With r²SCAN+D4, we obtain for the (01-18) face of Bi8Te3 (R-3m) a surface energy of 0.45 J/m^2.
Calculations on the (100) face of Sn2Pd4Ba (I4/mcm) with r2SCAN meta-GGA yield a surface energy of 0.84 J/m^2.
With r²SCAN+rVV10, we obtain for the (001) face of Zn2CdMgS4 (I-42m) a surface energy of 0.83 J/m^2.
With r²SCAN+rVV10, we obtain for the (301) face of IrTa8 (I4/mmm) a surface energy of 2.99 J/m^2.
With r2SCAN meta-GGA, we obtain for the (010) surface of K3AuTe (Cmcm) a surface energy of 0.24 J/m^2.
Calculations on the (100) face of PaNa3O4 (I4/mmm) with r2SCAN meta-GGA yield a surface energy of 0.67 J/m^2.
With r²SCAN+rVV10, we obtain for the (101) face of Bi2GaIn (I-42d) a surface energy of 0.54 J/m^2.
With r2SCAN meta-GGA, we obtain for the (023) face of HfY2O5 (Cmcm) a surface energy of 1.14 J/m^2.
With r²SCAN+rVV10, we obtain for the (11-22) face of W5N6 (P6_3/mcm) a surface energy of 3.14 J/m^2.
With r2SCAN meta-GGA, we obtain for the (02-21) face of ZnFe3C (R-3m) a surface energy of 2.40 J/m^2.
With r²SCAN+rVV10, we obtain for the (001) face of CaLiAs (Pnma) a surface energy of 1.00 J/m^2.
Calculations on the (100) surface of Sc2Ni4Ga3 (Cmce) (no spin) with r2SCAN meta-GGA yield a surface energy of 1.71 J/m^2.
Calculations on the (011) surface of Y2Ni2Al (Immm) (no spin) with r2SCAN meta-GGA yield a surface energy of 1.33 J/m^2.
With r2SCAN meta-GGA, we obtain for the (001) face of In3Cu2La3 (C2/m) a surface energy of 0.89 J/m^2.
With r2SCAN meta-GGA, we obtain for the (101) face of Ni2Sc4C5 (Pmm2) (nonmagnetic calculation) a surface energy of 1.55 J/m^2.
With r2SCAN meta-GGA, we obtain for the (111) face of AgLaCa2F8 (P4/mmm) a surface energy of 0.45 J/m^2.
Calculations on the (311) surface of LiRu2Si (Fm-3m) with r2SCAN meta-GGA yield a surface energy of 1.94 J/m^2.
With r2SCAN meta-GGA, we obtain for the (001) face of Ga7BN8 (Cm) a surface energy of 1.56 J/m^2.
Calculations on the (103) face of Ga2GeS (I-42d) with r2SCAN meta-GGA yield a surface energy of 0.77 J/m^2.
Calculations on the (10-10) face of Co3GdB2 (P6/mmm) with r2SCAN meta-GGA yield a surface energy of 2.57 J/m^2.
With r2SCAN meta-GGA, we obtain for the (01-11) face of Zr2Sc6O (P-3m1) a surface energy of 1.44 J/m^2.
With r2SCAN meta-GGA, we obtain for the (0001) face of Sc3Cu3Te8 (R-3m) a surface energy of 0.16 J/m^2.
Calculations on the (101) face of MnSmSbO (P4/nmm) with r2SCAN meta-GGA yield a surface energy of 0.94 J/m^2.
With r2SCAN meta-GGA, we obtain for the (201) face of Zn3Pd5Sr4 (Pm) a surface energy of 0.77 J/m^2.